Ga4Se3S (Pmc21), neutral Ga vacancy (site 2 of 4), 32-atom cell
functional: r²SCAN+D3(BJ)
mean outward displacement of first-shell atoms from the defect site: -0.228 Å
largest host-atom relaxation distance: 1.351 Å

hexagonal ordered W0.25Mo0.75STe (P-6m2), neutral Mo vacancy (next to 6 Te), supercell of 48 atoms
functional: r²SCAN+rVV10
mean outward displacement of first-shell atoms from the defect site: -0.097 Å
largest host-atom relaxation distance: 0.103 Å

triclinic H4MnPO5F (P-1), neutral O vacancy (site 2 of 5), supercell of 24 atoms
functional: r²SCAN+rVV10
mean outward displacement of first-shell atoms from the defect site: -0.263 Å
largest host-atom relaxation distance: 0.330 Å

rhombohedral In4Ga3P2As5 (R3m), neutral As vacancy (site 4 of 5), supercell of 42 atoms
functional: DFT-r2SCAN
mean outward displacement of first-shell atoms from the defect site: -0.266 Å
largest host-atom relaxation distance: 0.471 Å